Computed values

| compound | space group | theory | remark | magnetic moment [μB/atom] |
|---|---|---|---|---|
| Ca2Mn5Ge3 (calcium manganese germanide) | I4/mmm, #139 | r²SCAN | the magnetic order is undecided | 0.27 |